{"formula": "CdZn₃Se₄", "sg": "P4̄3m, #215", "xc": "DFT (r2SCAN)", "density [g/cm3]": 5.36, "energy above the convex hull of competing phases [meV/atom]": 14, "atomisation energy per atom [eV atom⁻¹]": 2.76}
{"formula": "CsLa₂H₂S₂", "sg": "R3̄m, #166", "xc": "DFT (r2SCAN)", "density [g/cm3]": 4.50, "energy above the convex hull of competing phases [meV/atom]": 51, "atomisation energy per atom [eV atom⁻¹]": 4.27, "DOS(E_F) [per eV per atom]": 0.18}
{"formula": "KTaO₃", "sg": "Pm3̄m, #221", "xc": "DFT (r2SCAN)", "density [g/cm3]": 7.01, "energy above the convex hull of competing phases [meV/atom]": -86, "atomisation energy per atom [eV atom⁻¹]": 6.39, "experiment": "density 6.97 g/cm³ (perovskite)"}
{"formula": "Na₁₃C₆H₆Cl₁₃", "sg": "Cccm, #66", "xc": "DFT (r2SCAN)", "density [g/cm3]": 2.16, "energy above the convex hull of competing phases [meV/atom]": 36, "atomisation energy per atom [eV atom⁻¹]": 3.83}
{"formula": "SiC", "sg": "Pnnm, #58", "xc": "DFT (r2SCAN)", "density [g/cm3]": 3.18, "energy above the convex hull of competing phases [meV/atom]": 40, "atomisation energy per atom [eV atom⁻¹]": 6.40, "experiment": "SiC (hexagonal or cubic): density 3.217 g/cm³; SiC (phase not stated): cohesive energy 1230 kJ/mol (298 K, enthalpy of atomization at 25 C)"}
{"formula": "Hf6Hg4C5", "sg": "P-3m1", "xc": "DFT (r2SCAN)", "density [g/cm3]": 13.44, "energy above the convex hull of competing phases [meV/atom]": 24, "atomisation energy per atom [eV atom⁻¹]": 5.96, "DOS(E_F) [per eV per atom]": 0.35}
{"formula": "Ir₂Be", "sg": "I4/mmm, #139", "xc": "DFT (PBE)", "density [g/cm3]": 17.91, "energy above the convex hull of competing phases [meV/atom]": 72, "atomisation energy per atom [eV atom⁻¹]": 6.43, "DOS(E_F) [per eV per atom]": 0.88}
{"formula": "ZrIr₄Pt₂Al₃", "sg": "P4/mmm, #123", "xc": "DFT (r2SCAN)", "density [g/cm3]": 15.25, "energy above the convex hull of competing phases [meV/atom]": 17, "atomisation energy per atom [eV atom⁻¹]": 6.64, "DOS(E_F) [per eV per atom]": 0.30}
{"formula": "SnSi₄O(AsO₄)₆", "sg": "R3̄, #148", "xc": "DFT (r2SCAN)", "density [g/cm3]": 3.54, "energy above the convex hull of competing phases [meV/atom]": 22, "atomisation energy per atom [eV atom⁻¹]": 4.92}
{"formula": "BaNiSi", "sg": "Pnma", "xc": "DFT (r2SCAN)", "density [g/cm3]": 5.03, "energy above the convex hull of competing phases [meV/atom]": 6, "atomisation energy per atom [eV atom⁻¹]": 4.31, "DOS(E_F) [per eV per atom]": 0.64}
{"formula": "InMo6S8", "sg": "R-3", "xc": "DFT (r2SCAN)", "density [g/cm3]": 5.65, "energy above the convex hull of competing phases [meV/atom]": 13, "atomisation energy per atom [eV atom⁻¹]": 4.76, "DOS(E_F) [per eV per atom]": 0.48}
{"formula": "Zn₃Te₂Se", "sg": "P3m1, #156", "xc": "r2SCAN+rVV10", "density [g/cm3]": 5.60, "energy above the convex hull of competing phases [meV/atom]": 26, "atomisation energy per atom [eV atom⁻¹]": 2.73}